Computed values

- Sb2 Se1 Te2, 2D sheet, biaxial in-plane strain ε = +3%: HSE06 hybrid DFT (remark: doubtful) ionization potential 5.40 eV
- Se4 Sn1 Zr1 in P2/m: r2SCAN+rVV10 density of states within about 0.2 eV of the Fermi level 0.171 states/eV per atom
- In2PAs in P-4m2: DFT (PBE) bulk modulus 53 GPa
- rhombohedral Sb in R-3m, at 4.5 GPa: PBE+D3(BJ) (remark: doubtful) density of states within about 0.2 eV of the Fermi level 0.152 states/eV per atom